Calculated properties

Crystal & Symmetry & Case & Method & Remark & Result \\
\hline
gas-phase reaction CoCp(CO)2 + Si(OH)(OSiH3)3 → Co(OH)(CO)2 + Si(OSiH3)3(cyclo[CHCHCHCHCH]) & - & second reactant: a molecular model of a lone silanol; surface modeled: silica & ωB97X-D3(BJ) & - & Co-O distance (new bond in the first product) 1.80 Å; Co-O Mayer bond order (new bond in the first product) 0.87; Hirshfeld charge on the Co in the first product 0.22 e; Si-C distance (new bond in the second product) 1.87 Å; Si-C Mayer bond order (new bond in the second product) 0.98; Hirshfeld charge on the Si at the reaction site in the second product 0.56 e \\
SiHCl3* dissociation to SiCl3* + H* over Si-precovered, Si-terminated CoSi2(111) (16.1 adatoms/nm²) & - & simulation cell of 1.12 nm² in the surface plane & harmonic transition-state theory on RPBE//rev-vdW-DF2 & may be too fast, as any rise to the separated fragments isn't counted & log10 of the reaction probability per collision from the gas (300 °C) -12.5 \\
pristine wurtzite ZnO(10-10) & - & ligand transfer O* + BF3 → O-BF2* + F*, which hands F to a top Zn atom (originally bonded to 3 O), lateral cell area of 1.34 nm² & r2SCAN+rVV10 & - & F-Zn distance at the transition state (a bond that the reaction forms) 1.95 Å; B-O distance at the transition state (a bond that the reaction forms) 1.38 Å; B-F distance at the transition state (a bond that the reaction breaks) 2.16 Å; lower bound on the transition state's imaginary frequency 111 cm-1 \\
first-order saddle point on the gas-phase ligand-exchange pathway from SiBr4 + TiCl4 to SiBr3Cl + TiBrCl3 & - & singlet pathway & ωB97X-D3(BJ) & - & magnitude of the imaginary frequency 54 cm-1; total Hirshfeld charge on the first reactant's atoms 0.00 e \\
SiH4 on CH3O-covered, Si-terminated NbSi2(10-12) (CH3O coverage 7.8 nm⁻²) & - & simulation cell of 1.53 nm² in the surface plane & rev-vdW-DF2 & this method missed its lab check on clean surfaces; the surface itself rearranges; an adsorbed state may be short-lived; it may split as it lands & adsorption energy (negative if bound) -0.18 eV \\
aqueous cleavage of the Si-O bond of SiH-O at a corner of the cage Si4O6, whose other corners bear H (a cluster model of hydrogen silsesquioxane) by H3PO4 & - & 3 additional explicit H₂O, etchant at 1 mol L⁻¹, associative reaction path & r2SCAN-D4/SMD//B3LYP-D4 & this method missed its lab check & Gibbs energy of the intermediate relative to the separated reactants (adduct, 25 °C) 21.7 kJ/mol \\
polar orthorhombic (Pca21) HfO2 with Ho on 18.8% of the cation sites and compensating vacancies on 4.69% of the O sites & - & stress-free, one quasi-random Hf26Ho6O61 cell, single domain, axis 1 the long one and 3 along the polarization as counted from fluorite & GGA-PBEsol & not checked against measurements; the polar phase is strongly distorted & piezoelectric constant e33 0.06 C/m²; piezoelectric constant e31 1.15 C/m²; piezoelectric constant e32 0.25 C/m²; piezoelectric constant e15 0.34 C/m²; piezoelectric constant e24 0.73 C/m² \\
elementary step CH3OH* → CH3* + OH* on the Ir(111) surface precovered by acetylacetonate (3.1 per nm²) & - & 1.61 nm² cell, acac: acetylacetonate & r2SCAN+rVV10//rev-vdW-DF2 & the same calculation in rev-vdW-DF2 missed its lab check on clean surfaces' barriers; the layer has a lower arrangement that the search missed; the search may have missed a lower arrangement of the layer; only an estimate, as no saddle converged; it binds differently on the clean surface; the clean surface's cell may differ in width & energy of the transition state less that on the clean surface, both relative to the gas -0.60 eV \\
reaction Ni(CH2CHCH2)(Cp)* → Ni(CH2CCH2)(Cp)* + H* on Ni-terminated δ-Ni2Si(100) (axes b < a < c) precovered with 1.9 CH2CHCH2 per nm² & - & simulation cell of 1.05 nm² in the surface plane & RPBE//rev-vdW-DF2 & the layer rearranges into a higher form than its reference, and a lower one may exist; close to its periodic image, so may depend on the cell's size; DFT didn't follow the whole path; it binds differently on the clean surface & energy of the transition state less that on the clean surface, both relative to the gas 1.54 eV \\
substrate-free Hf0.5Zr0.5O2 film 6 cation layers thick, cut parallel to the (101) plane of the tetragonal P42/nmc crystal & - & indexed on a 3.6 × 3.6 × 5.2 Å cell, Hf and Zr in alternate planes, 1×2 cell, bare, doped with 2 Y for Hf and 1 O vacancy per 90 Å² cell, dopants in the outermost cation layer at the face with the lower vacuum level before doping & r2SCAN+rVV10 & not checked against measurements; the doped film is only metastable & mean change on doping in the bond vectors of cation layer 1 (counted from the face with the higher vacuum level before doping) 0.03 Å; mean change on doping in the bond vectors of cation layer 2 (counted from the face with the higher vacuum level before doping) 0.03 Å; mean change on doping in the bond vectors of cation layer 3 (counted from the face with the higher vacuum level before doping) 0.06 Å; mean change on doping in the bond vectors of cation layer 4 (counted from the face with the higher vacuum level before doping) 0.12 Å; mean change on doping in the bond vectors of cation layer 5 (counted from the face with the higher vacuum level before doping) 0.26 Å; mean change on doping in the bond vectors of cation layer 6 (counted from the face with the higher vacuum level before doping) 0.43 Å \\
nitrided SiO2/Si0.75Ge0.25(110) (strained to Si) & - & O atom (bonded to 2 Si at 1.61 to 1.68 Å with an angle of 148°; 3.4 Å from the defect's centre; 0.5 Å into the amorphous SiO2 from the interface) at a Si dangling bond (backed by two Si and one Ge) (charge -1; 0.6 Å into the Si0.75Ge0.25 from the interface) in a stack & HSE06 ΔSCF & atoms' shifts narrowly missed their lab check; one small model of the interface & core-level O 1s binding-energy shift (relative to the same atom without the defect) -0.57 eV \\
rhombohedral LaAlO3 & - & (V_{Al} + Mg_{Al}) complex, charge-state-specific ground-state geometry & HSE & rough, as the host's stress is far from linear; not checked against measurements & relaxation volume (charge -2, Fermi level at the valence band top) 13.5 Å³; relaxation volume (charge -2, Fermi level at the conduction band bottom) 16.4 Å³; slope of the formation energy with tensile biaxial strain in the (001) plane (charge -2, Fermi level at the valence band top) -341 meV/%; slope of the formation energy with tensile strain under uniaxial stress along [100] (charge -2, Fermi level at the valence band top, minimum over orientations) -98 meV/%; slope of the formation energy with tensile strain under uniaxial stress along [100] (charge -2, Fermi level at the valence band top, maximum over orientations) -56 meV/% \\
hexagonal La2O3 & - & point defect Cr_{La}, charge -2, spin 5/2, about C1 symmetry, nucleus: La with 8 O at 2.35 to 2.92 Å, 5.52 Å from the atom with the most spin & HSE & this charge is never the stable one; the ground state is unsure & net spin on the atom (in its Voronoi cell) 0.004 electrons; net d spin on the atom (in its PAW sphere) 0.002 electrons; net f spin on the atom (in its PAW sphere) 0.001 electrons \\
aluminum nitride AlN & P63mc, hexagonal & vacant N site at the perfect screw dislocation of basal type, Burgers vector 1/3⟨11-20⟩, line along ⟨11-20⟩, core structure: shuffle set, in the middle of a six-membered ring, one defect per 12.4 Å of line & HSE06 on r2SCAN geometries & not checked against measurements & most stable charge state (at the core, Fermi level at mid-gap) 1 e; most stable charge state (in the bulk, Fermi level at mid-gap) 1 e; transition level above the bulk valence band (+3/+1, at the core) 1.70 eV; transition level above the bulk valence band (+1/0, at the core) 3.45 eV; transition level above the bulk valence band (0/-1, at the core) 3.74 eV; transition level above the bulk valence band (-1/-2, at the core) 5.09 eV \\
gaseous Hf(GeH3)(NMe2)3 & - & name: tris(dimethylamido)(germyl)hafnium & binary-encounter-Bethe (BEB) theory on Hartree-Fock orbitals with an ωB97M-V threshold & not checked against measurements & electron-impact ionization rate coefficient (Maxwellian electrons, kT = 2 eV) 1.6e-15 m³/s; electron-impact ionization rate coefficient (Maxwellian electrons, kT = 3 eV) 9.7e-15 m³/s; electron-impact ionization rate coefficient (Maxwellian electrons, kT = 5 eV) 5.3e-14 m³/s; electron-impact ionization rate coefficient (Maxwellian electrons, kT = 10 eV) 2.4e-13 m³/s \\
amorphous InGaZnO4 surface carrying 6.9 × 10¹⁴ OH/cm² & - & band of the Si-O stretch of O bonded to Ga and Si (mixed with the scissor of SiH2 bonded to two O; one mode per cell) at the reacting site after the step O-SiH3* + H2O → O-SiH2(OH)* + H2 (earlier: SiH3(NiPr2) binds at O-H and loses NiPr2 as HNiPr2), lateral cell size 1.2 nm² & GGA-PBEsol & one small patch, and a learned potential made the glass; the product may have lower forms & mean length of the stretching bonds 1.631 Å \\
solid Ga(C8H13O3)3 (C8H13O3 has SMILES CC([O-])=CC(=O)OC(C)(C)C) & - & hypothetical P21/c molecular crystal with 4 formula units in the primitive cell, packing taken from the Al analog & rev-vdW-DF2 & - & mean Ga-O bond length 1.980 Å; shortest intermolecular H-H contact 2.03 Å; shortest intermolecular C-H contact 2.72 Å; shortest intermolecular O-H contact 2.49 Å \\
fluorite CaF2 & - & point defect Cr_{i}, growth conditions chosen to minimise the dopant's formation energy, Cr chemical potential 0 eV referenced to the element & r2SCAN with HSE06 band edges & a lower state may be missing; not checked against measurements & formation energy with Fermi level at valence band top (charge +1) -1.71 eV; formation energy with Fermi level at valence band top (charge 0) 7.10 eV; formation energy with Fermi level at valence band top (charge -1) 14.74 eV; formation energy with Fermi level at valence band top (charge -2) 23.66 eV; formation energy with Fermi level at valence band top (charge -3) 32.25 eV \\
otherwise clean Ge(001)-2×1 & - & reaction Si2H5* → SiH2* + SiH3* (decomposition of an adsorbed fragment; the group's SiH3 moves to a surface Ge atom that is three or more bonds from its site, and its Si atom bonds to a surface Ge atom that is two bonds from its site) at the two atoms of one dimer (Ge-Si2H5 and Ge-H), 2.56 nm² cell & rev-vdW-DF2//r2SCAN+rVV10 & not checked against measurements; a state with two lone dangling bonds may have a lower, spin-polarized form; other bonds change too; the reference surface relaxed to a lower form & reaction energy 0.46 eV \\
SiF4(ads) → SiF3(ads) + F(ads) on tetragonal WSi2(112) (Si termination, F precoverage 9.6 nm⁻²) & - & simulation cell of 1.24 nm² in the surface plane & rev-vdW-DF2 & the surface itself rearranges; may include a further rebuilding of the surface & F-Si distance in the transition state (breaking bond) 1.98 Å; magnitude of the transition state's imaginary frequency (rigid slab) 108 cm-1; net Bader charge on the adsorbate in the transition state -0.53 e; zero-point correction to the forward barrier -0.03 eV \\
gas-phase dissociation MgCp(NHMe) → Mg(NHMe) + Cp & - & - & CCSD(T)//ωB97X-D3(BJ) & not checked against measurements & bond dissociation energy at 0 K 3.65 eV \\
Al(Me-amd)Cl2 adsorbed on Al-terminated NiAl(100) & - & Me-amd: N,N'-dimethylacetamidinate & r2SCAN+rVV10//rev-vdW-DF2 & the same calculation in rev-vdW-DF2 missed its lab check & adsorption energy (negative if bound) -3.74 eV; formation energy (against Al(s), CH4(g), NH3(g), HCl(g) and H2(g)) -2.34 eV \\
bare tetragonal SrTiO3(001), SrO-ended & - & ordered monolayer of the thiol C8H18S (R-SH → RS* + H*, R = octyl, H* on a surface anion) & rev-vdW-DF2 & this kind of calculation missed its lab check; at one density or more, protons moved, so the layer isn't quite the equation's product & packing density with the lowest energy per molecule (out of 3.3 and 4.95) 3.30 molecules/nm² \\
the gas-phase ligand exchange WH2F4 + AlH3 → WH3F3 + AlH2F & - & - & ωB97M-V//ωB97X-D3(BJ) & not checked against measurements & reaction enthalpy at 298 K -106.5 kJ/mol; Gibbs energy of reaction at 100 °C and 1 bar -116.9 kJ/mol; Gibbs energy of reaction at 200 °C and 1 bar -119.7 kJ/mol; Gibbs energy of reaction at 300 °C and 1 bar -122.4 kJ/mol; Gibbs energy of reaction at 400 °C and 1 bar -125.2 kJ/mol \\
a-HfO2 (6.7 OH/nm²) & - & recoil ejection of H from the surface, one trajectory with 6.176 eV imparted along the outward normal to the topmost atom, H, held to the surface by 1 H-O bond, 1.19 nm² surface cell at 0 K & r2SCAN molecular dynamics & a learned potential made the glass & magnetic moment within the H's atomic spheres (at 1.64 fs) 0.00 μB; magnetic moment within the H's atomic spheres (at 3.75 fs) 0.00 μB; magnetic moment within the H's atomic spheres (at 7.9 fs) 0.31 μB; magnetic moment within the H's atomic spheres (at 17.21 fs) 0.38 μB \\
bare Ru(0001) & - & band of the scissor of CH2 bonded to N and Ru (mixed with the umbrella of CH3 bonded to N; one mode per cell) at the reacting site after the step NMe2* → MeN=CH2* + H* (earlier: NMe2 is adsorbed alone), 1.0 nm² cell & r2SCAN+rVV10 & such values missed their lab check in r2SCAN+rVV10; the product may have lower forms & harmonic wavenumber 1441 cm-1 \\
gas-phase dissociation AlCl2(OPh) → AlCl(OPh) + Cl & - & - & CCSD(T)//ωB97X-D3(BJ) & not checked against measurements & bond dissociation energy at 0 K 5.02 eV \\
wurtzite AlN with Li on 12.5% of the cation sites and Ta on 12.5% of the cation sites & - & stress-free, one quasi-random Al36Li6Ta6N48 cell, lowest unconstrained path found for polarization reversal in 48 formula units & GGA-PBEsol & not checked against measurements & switching barrier 11.5 meV per formula unit \\
HF* scission (→ F* + H*) on HfSi(210), Si-terminated, with lattice parameters b < c < a & - & - & rev-vdW-DF2 & - & F-H distance in the transition state (breaking bond) 1.14 Å; magnitude of the transition state's imaginary frequency (rigid slab) 669 cm-1; net Bader charge on the adsorbate in the transition state -0.36 e; zero-point correction to the forward barrier -0.10 eV \\
non-crystalline In-Zn oxide of metal composition In:Zn = 1:3 & - & Zn atom (bonded to 4 O; 3.10 Å from the defect) at an O vacancy (charge +2; the missing O was bonded to 1 In and 3 Zn; nearest metals Zn at 2.2 Å, Zn at 2.4 Å, Zn at 2.4 Å, In at 2.6 Å and Zn at 3.1 Å) & HSE06 on r2SCAN geometries & such values missed their lab check; a learned potential made the glass; the sign means little, as η is near 1 & quadrupole coupling C_Q of ⁶⁷Zn -21.4 MHz \\
an O vacancy near the interface of nitrided SiO2 on 4H-SiC(11-20) & - & 0.6 Å into the amorphous SiO2 from interface 1, at a site bonded to 2 Si & HSE & one site in one model; this method missed its lab check & isotropic Si-29 hyperfine coupling of the atom with the most spin (charge state +1) -133.7 MHz \\
gaseous LaS & - & name: lanthanum monosulfide & binary-encounter-Bethe (BEB) theory on G0W0 levels//ωB97X-D3(BJ) & not checked against measurements & electron-impact ionization rate coefficient (Maxwellian electrons, kT = 2 eV) 3.6e-15 m³/s; electron-impact ionization rate coefficient (Maxwellian electrons, kT = 3 eV) 1.5e-14 m³/s; electron-impact ionization rate coefficient (Maxwellian electrons, kT = 5 eV) 5.3e-14 m³/s; electron-impact ionization rate coefficient (Maxwellian electrons, kT = 10 eV) 1.6e-13 m³/s \\